When holes in TlBa2(OH)7 [C2/c] is calculated with HSE06 + SOC (remark: The holes are so heavy that they may hop rather than move in bands, which the calculation assumes), the 300 K Seebeck coefficient when doped to 1e+18 carriers per cubic centimeter is 703 μV/K, the 300 K Seebeck coefficient when doped to 1e+19 carriers per cubic centimeter is 504 μV/K, the 300 K Seebeck coefficient when doped to 1e+20 carriers per cubic centimeter is 307 μV/K and the 300 K Seebeck coefficient when doped to 1e+21 carriers per cubic centimeter is 117 μV/K.
We ran r2SCAN+U on BiCoSeO6 [P-31c] and found that its root-mean-square displacement of oxygen along the c axis at 298 K is 0.084 Å and its rms vibrational amplitude of oxygen in a direction perpendicular to c at 298 K is 0.076 Å.
We ran HSE06 + SOC on conduction electrons in Cu2HgSiSeS3 [Cm] and found that its 600 K Seebeck coefficient when doped to 1e+18 carriers per cubic centimeter is -382 μV/K, its 600 K Seebeck coefficient when doped to 1e+19 carriers per cubic centimeter is -196 μV/K and its 600 K Seebeck coefficient when doped to 1e+20 carriers per cubic centimeter is -81 μV/K.
When InNbTeO5(TeO3) [Pca2_1] is calculated with DFT (r2SCAN), the max. EO coefficient rij is 11.1 pm/V, the maximum n³r is 122 pm/V and the highest n³r normalized by the relative permittivity in the field direction is 3.36 pm/V.
When MnBO3 [C2/c] is calculated with r2SCAN+U, the phonon cut-off frequency ν_max is 1320 cm⁻¹, the frequency of the uppermost LO branch as q → 0 is 1316 cm⁻¹, the ⟨ωph⟩ is 542 cm⁻¹, the Debye temperature from the mean lattice vibrational frequency is 1040 K, the maximum phonon gap is 244 cm⁻¹ and the zero-point vibrational energy is 100.8 meV/atom.
We ran r2SCAN+U on SrFeP2O7 [P21/c] and found that its average volume per atom is 12.9 A^3/atom.
When YMgGa [P-62m] is calculated with r2SCAN + SOC (remark: The undoped crystal's own electrons and holes change the coefficient by 10 μV/K or more up to 10²⁰ per cm³ at 300 K, up to 10²¹ at 600 K and up to 10²¹ at 900 K, and the second set's often at heavier doping and lower temperature too. Those values, of which some even have their sign reversed, hang on the overlap, and on giving electrons and holes the same relaxation time. r2SCAN can close a real gap. HSE06 gives these bands no gap), the intrinsic σ/τ at 300 K is 44 ×10¹⁸ per Ω m s, the intrinsic σ/τ at 600 K is 45 ×10¹⁸ per Ω m s and the intrinsic σ/τ at 900 K is 49 ×10¹⁸ per Ω m s.
We ran r2SCAN+rVV10 on BaSr3Sb2O [I4mm] (at 600 K) and found that its third-order force as a percentage of the second-order force for classical thermal displacements is 24, its percent of heat-carrying phonon scattering due to four-phonon processes is 15 and its percentage of κ_lat carried by phonon coherences is 10.
We ran HSE06 + SOC on valence-band holes in Ba2Zn2Sb2O [P6_3/mmc] and found that its 900 K Seebeck coefficient when doped to 1e+18 carriers per cubic centimeter is 433 μV/K, its 900 K Seebeck coefficient when doped to 1e+19 carriers per cubic centimeter is 307 μV/K and its 900 K Seebeck coefficient when doped to 1e+20 carriers per cubic centimeter is 153 μV/K.
We ran r2SCAN + SOC on conduction electrons in scheelite-type ZrGeO4 and found that its 900 K Seebeck coefficient when doped to 1e+18 carriers per cubic centimeter is -779 μV/K, its 900 K Seebeck coefficient when doped to 1e+19 carriers per cubic centimeter is -580 μV/K, its 900 K Seebeck coefficient when doped to 1e+20 carriers per cubic centimeter is -382 μV/K and its 900 K Seebeck coefficient when doped to 1e+21 carriers per cubic centimeter is -186 μV/K.
When Rb2PtS2 [Immm] (at 600 K) is calculated with r2SCAN+rVV10, the a-axis lattice thermal conductivity of a single 100 nm grain is 3.1 W/mK, the κL ∥ b (within one 100 nm grain) is 0.76 W/mK and the phonon thermal conductivity in the c direction inside one 100 nm grain is 0.79 W/mK.
We ran r2SCAN + SOC on valence-band holes in InAl(BO3)2 [R-3] and found that its 900 K Seebeck coefficient when doped to 1e+18 carriers per cubic centimeter is 894 μV/K, its 900 K Seebeck coefficient when doped to 1e+19 carriers per cubic centimeter is 696 μV/K, its 900 K Seebeck coefficient when doped to 1e+20 carriers per cubic centimeter is 498 μV/K and its 900 K Seebeck coefficient when doped to 1e+21 carriers per cubic centimeter is 299 μV/K.
We ran r2SCAN+rVV10 on Cu2MgGeTe4 [I-42m] (at 300 K) and found that its third-order force as a percentage of the second-order force for classical thermal displacements is 21, its percent of heat-carrying phonon scattering due to four-phonon processes is 18 and its percentage of κ_lat carried by phonon coherences is 1.
When Mg2Pd3O8 [C2/m] is calculated with DFT (r2SCAN), the vib. free energy (50 K) is 75 meV/atom, the vib. free energy (100 K) is 74 meV/atom, the vib. free energy (200 K) is 68 meV/atom, the vib. free energy (298 K) is 56 meV/atom, the vib. free energy (600 K) is -17 meV/atom and the vib. free energy (1000 K) is -168 meV/atom.
We ran r2SCAN+rVV10 on Ba3Al2P4 [C2/c] (at 600 K) and found that its lattice contribution to the thermal conductivity is 1.1 W/mK, its isotope-pure lattice thermal conductivity (LTC) is 1.1 W/mK, its κ_lat (grain size 100 nm) is 0.83 W/mK, its phonon thermal diffusivity Dph is 0.73 mm²/s, its volumetric heat capacity at constant volume is 1.46 MJ/(m³ K) and its heat-capacity-weighted relative anharmonic linewidth (% of phonon frequency) is 4.2.
We ran r2SCAN+U on PbFeP2O7 [P2_1/c] and found that its avg. on-site spring constant k of Pb is 81 N/m, its avg. on-site spring constant k of Fe is 163 N/m, its avg. on-site spring constant k of P is 991 N/m and its avg. on-site spring constant k of O is 342 N/m.
We ran DFT (r2SCAN) on Ba3SrSi2 [Pmc2_1] (at 600 K) and found that its upper cut-off frequency enclosing 50% of the integrated spectral thermal conductivity κ(ω) is 26 cm⁻¹ and its upper cut-off frequency enclosing 90% of the integrated spectral thermal conductivity κ(ω) is 82 cm⁻¹.
When AlPS4 [P-42c] (at 600 K) is calculated with r2SCAN+rVV10, the κ_lat (a axis) is 3.2 W/mK and the lattice contribution to the b-axis thermal conductivity is 3.2 W/mK.
When Cu2CdSiSe2S2 [Fmm2] is calculated with DFT (r2SCAN), the peak electromechanical coupling k² of the shear thickness mode is 2.2 %, the largest effective e31 of a substrate-clamped film is 0.27 C/m2 and the maximum energy harvesting figure of merit is 0.8 GPa.
When Dy2O2(CN2) [P-3m1] (at 600 K) is calculated with DFT (r2SCAN), the third-order force as a percentage of the second-order force for classical thermal displacements is 22, the percent of heat-carrying phonon scattering due to four-phonon processes is 20 and the percentage of κ_lat carried by phonon coherences is 10.
We ran DFT (r2SCAN) on ZrO2 [Pnma] (at 600 K) and found that its third-order force as a percentage of the second-order force for classical thermal displacements is 18, its percent of heat-carrying phonon scattering due to four-phonon processes is 6 and its percentage of κ_lat carried by phonon coherences is 8.
When electrons in Ba2MgBiSb [Cmc21] is calculated with HSE06 + SOC, the peak τ-scaled power factor σS²/τ at 300 K is 4.0 ×10¹⁰ W/(m K² s), the peak τ-scaled power factor σS²/τ at 600 K is 11 ×10¹⁰ W/(m K² s) and the peak τ-scaled power factor σS²/τ at 900 K is 18 ×10¹⁰ W/(m K² s).
When NH4AgWS4 [I-4] is calculated with r2SCAN+rVV10, the average volume per atom is 16.6 A^3/atom.
When Ba2V(BO3)2 [C2/m] (at 300 K) is calculated with r2SCAN+U, the median free path of the heat carriers is 12 nm, the median vg (heat carriers) is 2.5 km/s and the median phonon scattering time for heat-carrying modes is 4.5 ps.